Computed values

crystal; system; functional; remark; indium-115 quadrupole coupling constant eQV_zz/h [MHz]
bixbyite indium oxide; Tc substituting for In, charge +3, spin 1/2, on the In site with 6 O at a mean 2.19 Å, about C2 symmetry, nucleus: In with 5 O at 2.08 to 2.20 Å, 3.48 Å from the atom with the most spin, mean of 2 alike; PBEsol on HSE06 geometries; the sign means little, as η is near 1; 79.1